Simulation summary

At the PBEsol level, IrCoCuSi (F-43m) shows an average DOS within approximately ±0.4 eV of the Fermi level of 0.705 states/eV per atom.

At the HSE06 level, Au4PtCr3 (Cmmm, orthorhombic) (remark: not the ground state) shows an average DOS within approximately ±0.4 eV of the Fermi level of 0.351 states/eV per atom, a spin polarisation of the electronic states near the Fermi level of 40.45 %, a highest spin moment of any atom of 4.092 μB and a ΔE_mix vs. Cmmm Cr3Pt5 and Cmmm Cr3Au5 of 23.84 meV per atom.

At the OFR2 level, a neutral vacancy on the Y sublattice (next to 2 As, 1 Bi and 3 Sb) in Y6As2Sb3Bi (P-1, triclinic) (36 atoms per supercell) shows an average DOS within approximately ±0.4 eV of the Fermi level of 0.291 states/eV per atom.

At the HSEsol level, Ru2Sr2As2N (C2/m, monoclinic) shows an average DOS within approximately ±0.4 eV of the Fermi level of 0.385 states/eV per atom.

According to LAK, Sr4Mg4Ga3Sn (Pm) has an average DOS within approximately ±0.4 eV of the Fermi level of 0.551 states/eV per atom.

At the LDA level, Al2PdNi (P21, monoclinic) shows an average DOS within approximately ±0.4 eV of the Fermi level of 0.338 states/eV per atom.

According to HSE03, a neutral vacancy on the Ti sublattice (next to 1 Al, 8 Ru and 5 Ti) in Al3Ru8Ti5 (P2/m, monoclinic) (32 atoms per supercell) has an average DOS within approximately ±0.4 eV of the Fermi level of 0.453 states/eV per atom.

According to r²SCAN, Br incorporated on the Te sublattice in GaSiTe4 (I-4, tetragonal) (1/20 substitution) has an average DOS within approximately ±0.4 eV of the Fermi level of 0.577 states/eV per atom.